Calculated properties

Calculations on the aqueous-phase H$_3$PO$_4$ attack that cleaves the Hf–O bond of the Hf-silicate model cluster HfF$_3$-OSi(OH)$_3$ (explicit solvation by 3 extra H2O, etchant conc. 1 M, alternate mechanism to the lowest found, via initial addition of the new ligand to the metal) with r2SCAN-D4/SMD//B3LYP-D4 (remark: this method missed its lab check; the metal has fewer neighbors than in many solids, so may react far more easily than its film; the metal may hold too few waters; ωB97M-V's barriers on metals are below measured ones; forms with a further bridge, which can be much lower, were left out) yield an effective activation Gibbs energy at 25 °C (maximum rise above the lowest preceding minimum, reactants included) of 40.3 kJ/mol.
With DD-r2SCAN, we obtain for a pair made of a gallium dopant on an indium site and fluorine at an interstitial site in bixbyite indium(III) oxide (lowest-energy configuration for each charge state) (remark: not checked against measurements) a (0/−) acceptor level above the valence band of 1.72 eV, a linear pressure coefficient of ε(0/-1) − E$_{VBM}$ of -8 meV/GPa and a pressure coefficient of the (0/-1) transition level relative to the conduction band, as depth below the CBM of 44 meV/GPa.
Calculations on MoCl$_5$* → MoCl$_4$* + Cl* on Mo(321) precovered with 7.2 Cl/nm² (supercell area of 1.11 nm²) with rev-vdW-DF2 (remark: this method missed its lab check on clean surfaces' barriers; the layer rearranges into a higher form than its reference, and a lower one may exist; an adsorbed state may be short-lived; it may split as it lands; the barrier may be too high, as the path starts above the reactants' lowest state; no saddle was found on the path) yield an energy of the highest point on the proposed reaction path with respect to the isolated adsorbed products of 2.12 eV.
Calculations on the gas-phase oxidative addition Ru(cod)(CO)2 + CH3CH2I → Ru(C2H5)(cod)I(CO)2 (cod: 1,5-cyclooctadiene) with PBE0-D3(BJ)//ωB97X-D3(BJ) (remark: the same calculation in ωB97M-V missed its lab check on activation energies; backside and radical paths weren't searched) yield an enthalpic barrier at 298 K from infinitely separated reactants along the singlet reaction path of 57.7 kJ/mol.
Calculations on an ordered monolayer of the thiol C6H5F9S (R-SH → RS* + H*, R = 1H,1H,2H,2H-perfluorohexyl, H* on a surface anion) on clean monoclinic HfO$_2$(001) (packing density 3.79 molecules/nm², 1 per supercell) with BEEF-vdW on rev-vdW-DF2 geometries (remark: not checked against measurements; the surface may rebuild to a lower form) yield a monolayer formation energy per molecule from the uncoated substrate and the vapor (negative values favorable) of -1.45 eV.
Calculations on the reaction H2O* → OH* + H* on Rh(211) precovered with 1.7 acac per nm² (1.78 nm² cell, acac: acetylacetonate) with r2SCAN+rVV10//rev-vdW-DF2 (remark: the same calculation in rev-vdW-DF2 missed its lab check on clean surfaces' barriers; the slab's lower magnetic state isn't used) yield an activation energy (E$_a$) relative to the adsorbed reactant state of 0.96 eV and a transition-state energy relative to the separately adsorbed products of 1.30 eV.
Calculations on an O atom (bonded to 3 Ga; 3.51 Å from the defect) at interstitial H (charge +1; as a hydroxyl; nearest metals Ga at 2.4 Å, Zn at 2.5 Å, Zn at 2.5 Å, Ga at 2.6 Å and Ga at 2.8 Å) in amorphous gallium zinc oxide with an atomic Ga:Zn ratio of 5:1 with HSE06 on r2SCAN geometries (remark: such values missed their lab check; a learned potential made the glass) yield a C_Q (e²qQ/h) of ¹⁷O of 4.52 MHz.
Calculations on a Si vacancy near the interface of SiO2 on 4H-SiC(1-100) (3.8 Å into the 4H-SiC from interface 2, at a site bonded to 4 C, Fermi level at the VBM of 4H-SiC, against Si) with r2SCAN (remark: one site in one model; not checked against measurements) yield a formation energy, charge state -1 of 8.62 eV, a formation energy, charge state -2 of 10.63 eV, a formation energy, charge state -3 of 13.14 eV and a formation energy, charge state -4 of 16.10 eV.
With PBEsol, we obtain for the band of the rock of CH3 bonded to Si (mixed with the antisymmetric Si-C stretch of CH3 bonded to Si; the 2nd highest in wavenumber of 3 such; one mode per cell) at the reacting site after the step SiMe3Cl → SiMe3* + Cl* on bare Si(100), with buckled dimers (p(2×2)) (1.2 nm² cell) (remark: the product may have lower forms) a harmonic wavenumber of 719 cm⁻¹.
With rev-vdW-DF2, we obtain for the elementary step SiICH₂CHCH₂* → SiCH₂CHCH₂* + I* at the Co/Si-terminated (110) surface of CoSi₂ (remark: this method missed its lab check; the surface itself rearranges) an activation energy (E$_a$) relative to the adsorbed reactant state of 0.49 eV.
Calculations on the reaction BH2* → BH* + H* (decomposition of an adsorbed fragment; the group's H moves to a surface C atom that is bonded to its site) at two bonded surface atoms (C-BH2 and bare C) on otherwise hydrogen-covered diamond (110) surface (cell area 1.07 nm²) with RPBE//r2SCAN+rVV10 (remark: not checked against measurements; other bonds change too; the surface rearranged as it relaxed) yield a ΔE$_{rxn}$ (product minus reactant energy) of 0.26 eV.
Calculations on an O vacancy in amorphous In-Ga-Zn oxide (In:Ga:Zn = 10:1:1) (mean over 3 sites with 3 In + 1 Zn around the O site, Fermi level at the conduction band minimum, against ½O2) with HSE06 (remark: a learned potential made the glass; not checked against measurements) yield a formation energy of the defect in the +2 charge state of 1.32 eV.
With r2SCAN, we obtain for an O atom (bonded to 1 In, 1 Ga and 1 Zn; 3.28 Å from the defect) at an O vacancy holding one H (charge -1; as H on metal; the missing O was bonded to 1 In, 1 Ga and 2 Zn; nearest metals Ga at 2.0 Å, Zn at 2.1 Å, Zn at 2.1 Å, In at 2.5 Å and Ga at 3.3 Å) in amorphous mixed oxide of indium, gallium and zinc in the atomic proportions 3:1:2 (remark: such values missed their lab check; a learned potential made the glass; it may ionize in a larger cell; metals trap two of the electrons, and in HSE06 such forms are almost never as stable as charge +1) a C_Q (e²qQ/h) of ¹⁷O of 3.24 MHz and an asymmetry η$_Q$ of the quadrupole coupling tensor of 0.71.
With r2SCAN+rVV10, we obtain for the band of the O-H stretch of weakly hydrogen-bonded OH bonded to Hf and Si (one mode per cell) at the reacting site after the step O-HfCl3* + H2Se → O-HfCl2(SeH)* + HCl (earlier: HfCl4 binds at O-H and loses Cl as HCl) on hydroxylated α-cristobalite SiO$_2$(101) (single silanols, 4.9 OH/nm²) (1.6 nm² surface cell) (remark: such values missed their lab check in r2SCAN+rVV10; the product may have lower forms; rough for a hydrogen-bonded group) a ν$_{anh}$ (Morse estimate) of 3358 cm⁻¹.
With r2SCAN, we obtain for a pair made of an aluminum dopant on a zinc site and a copper dopant on a zinc site in B4 zinc(II) oxide (charge 0, C1 symmetry, local vibrational mode: the highest of 7, mainly a stretch of O-Al) (remark: the structure may be metastable in r2SCAN) a mode kinetic energy fraction on O at 1.75 Å from the defect's Al of 0.60, a mode kinetic energy fraction on the defect Al of 0.36 and a polar angle θ of the displacement relative to c (defect Al) of 70 degrees.
Calculations on a surface O atom (bonded to H and 2 Al, and to Al of the adsorbate; donating 2 H bonds to O; 0.1 Å above the adsorbate-free surface's top heavy atom) beside intact adsorbed AlH3(NEtMe2) on hydroxylated α-Al2O3(0001), with 15.3 bridging OH per nm² (coverage 0.73 per nm²) with HSE06 ΔSCF on r2SCAN+rVV10 geometries (remark: its lab check passed, but had no case like this) yield a binding energy E$_b$ of the oxygen 1s level with respect to the vacuum level of the surface without adsorbates (calibrated to one measured line) of 536.08 eV and an O 1s CLS relative to the substrate component of 1.93 eV.
Calculations on a pair made of a boron dopant on a carbon site and a magnesium dopant on a silicon site in 4H-silicon carbide (4H polytype, charge 0, spin 1/2, on the hexagonal site of Si and the quasi-cubic site of C, about C1 symmetry, nucleus: B with 3 Si at 1.93 Å and 1 Mg at 2.29 Å, part of the defect, 3.6 Å from the atom with the most spin) with HSE06 (remark: this charge is never the stable one; in a test radical the isotropic part was over 25% off the all-electron value) yield an A(¹¹B) principal value (smallest in magnitude) of 0.84 MHz, a ¹¹B principal hyperfine component A$_2$ (intermediate in magnitude) of -3.98 MHz, a largest-magnitude principal value of the ¹¹B hyperfine tensor of -7.46 MHz and a core-polarization contribution to the ¹¹B isotropic hyperfine coupling constant of -2.03 MHz.
With CCSD(T)//ωB97X-D3(BJ), we obtain for the gas-phase abstraction Cu(Me-amd) + NH2 → Cu(CH3NC(CH2)NCH3) + NH3 (Me-amd: N,N'-dimethylacetamidinate) (remark: the same calculation in ωB97M-V missed its lab check on transition metals' reaction enthalpies) a Δ$_r$H(298 K) of -43.7 kJ/mol.
Calculations on a C atom (in C6H5S; bonded to H and 2 C; one of 5 alike) of reacted PhSH (split into C6H5S (on Zr) and H (on O)) on OH-terminated m-ZrO$_2$($\bar{1}$11) (4.5 bridging OH nm⁻²) (surface coverage 0.75 nm⁻²) with HSE06 ΔSCF on r2SCAN+rVV10 geometries (remark: not checked against measurements; other products may be lower) yield a core-level C 1s binding-energy shift (relative to C bonded to H and 2 C in gaseous PhSH, a mean over 5 such atoms) of -1.39 eV.
With RPBE//rev-vdW-DF2, we obtain for the dissociation of adsorbed SiHCl$_3$ into adsorbed SiHCl$_2$ and Cl on the F-covered, Si-terminated Mo$_3$Si(110) surface (14.8 F nm⁻²) (supercell area of 1.35 nm²) (remark: the surface itself rearranges; the layer rearranges into a lower form than its reference; the layer has a lower arrangement that the search missed; the barrier may be too high, as the path starts above the reactants' lowest state; counts from the reactant's rearranged layer; the top may be too high, as its layer is in a higher form than the reactant's; may include a further rebuilding of the surface; a lower path may have been missed; the reactant is unbound in this method, so this means little) an activation energy (E$_a$) relative to the adsorbed reactant state of 4.98 eV.
With HSE06 ΔSCF on r2SCAN geometries, we obtain for an O atom (neighbours Zn at 1.99 Å (which has 4 O), Zn at 2.02 Å (3 O), In at 2.08 Å (4 O), Zn at 2.20 Å (4 O); 2.52 Å from the defect) at an O vacancy holding one H (charge +1; as H on metal; the missing O was bonded to 1 In and 3 Zn; nearest metals Zn at 1.7 Å, In at 1.9 Å, Zn at 2.2 Å, Zn at 2.7 Å and In at 3.3 Å) in amorphous indium zinc oxide with an atomic In:Zn ratio of 1:2 (remark: not checked against measurements; a learned potential made the glass; without the cell's charged background, about 0.2 eV higher per unit of positive charge) a ΔBE(O 1s) relative to the O mean in the defect-free film of 0.38 eV.
Calculations on polar orthorhombic (Pca21) Hf0.75Zr0.25O2 with Sc on 12.5% of the cation sites and compensating vacancies on 3.12% of the O sites (stress-free, one quasi-random Hf21Zr7Sc4O62 cell, uniform polarization reversal with the polar and spacer layers swapping roles) with PBEsol (remark: the same calculation in r2SCAN+rVV10 missed its lab check; real films switch at far lower fields) yield a forward intrinsic coercive field (maximum-slope estimate from the switching path) of 6.9 MV/cm and an intrinsic E$_c$ from the steepest slope of the path (backward) of 4.8 MV/cm.
With RPBE on r2SCAN geometries, we obtain for cadmium diffusion by exchange with a vacancy in hafnium monocarbide (Fm$\bar{3}$m) (substitutional on the Hf site, paired with V_Hf) (remark: not checked against measurements; a lower resting form isn't counted) a vacancy–solute binding energy, positive for attraction of 2.30 eV.
With rev-vdW-DF2 on r2SCAN+rVV10 geometries, we obtain for the reaction Ge-Ge + H2O → Ge-OH + H-Ge of one molecule with one Ge-Ge bond in amorphous GeSe (at one 2.47 Å bond picked as typical, with the attacked Ge bonded to 2 Se and 2 Ge, and the leaving Ge to 2 Se and 2 Ge at angles of 91°, 102° and 151° to the bond) (remark: the same calculation in r2SCAN+rVV10 missed its lab check on reaction energies; a learned potential made the glass) a ΔE$_r$ with respect to the isolated gas molecule and the empty glass host (exothermic if < 0) of 1.30 eV.
Calculations on a Zn atom (bonded to 4 O at 1.87 to 2.00 Å) in amorphous In-Ga-Zn oxide (In:Ga:Zn = 2:1:2) (defect-free, quenched sample 7) with r2SCAN with semicore states (remark: such values missed their lab check; a learned potential made the glass; the sign means little, as η is near 1) yield a ⁶⁷Zn quadrupole coupling C_Q (eQV_zz/h) of 19.2 MHz.
Calculations on the reaction Ru(CH2CHCH2)2(cod)* → Ru(CH2CHCH2)(cod)* + CH2CHCH2* on Ru(0001) precovered with 7.5 CO per nm² (1.59 nm² cell, cod: 1,5-cyclooctadiene) with RPBE//rev-vdW-DF2 (remark: the barrier may be too high, as the path starts above the reactants' lowest state; the saddle has no imaginary mode on a rigid slab; a lower path may have been missed; any barrier to entering the layer is left out; the saddle is mainly another motion than the bond's breaking; the top lies below the separated reactants or products) yield an E$_a$,app (from the gas-phase reactant) of 1.75 eV.
With HISS, we obtain for an O vacancy with added S near the interface of orthorhombic Hf0.5Zr0.5O2(100) on amorphous SiO2 (0.7 Å into the orthorhombic Hf0.5Zr0.5O2 from interface 1) (remark: one site in one model; a metastable level in HSE06; the same calculation in HSE06 missed its lab check) a defect charge transition energy (+2/+1) above the valence band edge of orthorhombic Hf$_{0.5}$Zr$_{0.5}$O$_2$ of 3.71 eV and a defect charge transition energy (+1/0) above the valence band edge of orthorhombic Hf$_{0.5}$Zr$_{0.5}$O$_2$ of 2.63 eV.
With HSE06, we obtain for a Si vacancy near the interface of Si3N4 on Si(001) (9.3 Å into the Si from interface 1, at a site bonded to 4 Si) (remark: one site in one model; a nearby site is lower; a lower state of another sort isn't counted; the defect moves or rebonds away from this site; this method missed its lab check) a spacing of the (q/q−1) and (q+1/q) charge transition levels, U_eff = ε(q/q−1) − ε(q+1/q), at q = 0 of 0.32 eV.
Calculations on H grain-boundary diffusion in fcc Ag along the Σ5 (210)[001] symmetric tilt boundary with PBEsol (remark: the same calculation in r2SCAN missed its lab check) yield a diffusion barrier of interstitial H along [001] of 0.15 eV and a diffusion barrier of interstitial H along [1$\bar{2}$0] of 0.18 eV.
With binary-encounter-Bethe (BEB) theory on G0W0 levels//ωB97X-D3(BJ), we obtain for gaseous WPhF5 (name: pentafluoro(phenyl)tungsten) (remark: not checked against measurements) a total electron impact ionisation cross-section at 10 eV of 0.0458 Å², a total electron impact ionisation cross-section at 12 eV of 0.658 Å², a total electron impact ionisation cross-section at 15 eV of 2.01 Å², a total electron impact ionisation cross-section at 20 eV of 6.07 Å², a total electron impact ionisation cross-section at 30 eV of 13.3 Å² and a total electron impact ionisation cross-section at 50 eV of 20.1 Å².
With PBEsol, we obtain for perovskite KNbO3 ((111) film at -2% biaxial strain, space group R3m) (remark: not checked against measurements) a lowest optical phonon frequency ω(Γ) for the 20-atom cell with no LO-TO correction of 107 cm⁻¹ and a frequency of the highest zone-center optical mode (20 atoms per cell, no LO/TO splitting) of 914 cm⁻¹.
With r2SCAN+rVV10, we obtain for a shorted FeCAP made of (001)-oriented Pca21 ZrO$_2$ and (111)-oriented, nitrogen-terminated TiN electrodes (8 cation planes thick, rock-salt TiN strained to fit the film, abrupt single-domain model, polarization counted from cubic fluorite, at the interface that the polarization points toward) (remark: not checked against measurements; an electrode reconstructed; the film reconstructed here) an interplanar distance from the film's interfacial cation layer to the nearest electrode plane of 2.12 Å, an interface-plane rumpling on the electrode side of 0.12 Å, a Bader charge summed over the near half of the electrode, per interface area of -3.53 e/nm², an average Bader charge per O atom in the film's outermost O layer of -1.26 e and a maximum protrusion of film oxygen beyond the film's outermost cations of 0.49 Å.